Computed values

Calculations on hexagonal ScHf₃Ti₅ [P6̄2m] (species: CH4 O2) with DFT-r2SCAN yield an energy released on CH₄ uptake of 5.55 eV per molecule, a first-step CH₄ uptake by mass of 0.90 %, an energy released on O₂ uptake of 12.86 eV per molecule and a first-step O₂ uptake by mass of 2.6 %.